{"compound": "Pb", "space_group": "Fm-3m", "system": "(100) surface", "experimental value": "work function = 4.01 eV ((100) face)", "method": "DFT-r2SCAN", "work function [eV]": 3.9}